formula & symmetry & theory & CO adsorption energy (HSE06) [eV] \\
\hline
Na$_{3}$CuSe$_{2}$(11$\bar{2}$0) surface & R$\bar{3}$c & the study of adsorption in HSE06 (starting from r2SCAN's structures) & -0.14 \\